{"formula": "As3 Ga4 N1", "sg": "P4̄3m, #215", "xc": "r2SCAN", "bulk modulus [GPa]": 88}
{"formula": "Bi2 La1 Na1 O2 Ti2", "sg": "P4/nmm, #129", "xc": "r2SCAN+rVV10", "bulk modulus [GPa]": 68}
{"formula": "Ti3TaC3N", "sg": "Pm-3m", "xc": "r2SCAN", "bulk modulus [GPa]": 293}
{"formula": "Pd6Ge2Bi", "sg": "P-62m", "xc": "r2SCAN+rVV10", "bulk modulus [GPa]": 148}
{"formula": "Pm2Ti2O7", "sg": "Fd-3m", "xc": "r2SCAN", "bulk modulus [GPa]": 200}
{"formula": "Fe1 O5 Re1", "sg": "C2/c, #15", "xc": "r2SCAN+U+rVV10", "bulk modulus [GPa]": 29}
{"formula": "C4 Hf4 N1 Ti1", "sg": "C2/m, #12", "xc": "r2SCAN", "bulk modulus [GPa]": 253}
{"formula": "Sc2 Se1 Te2", "sg": "Imm2, #44", "xc": "r2SCAN+rVV10", "bulk modulus [GPa]": 42}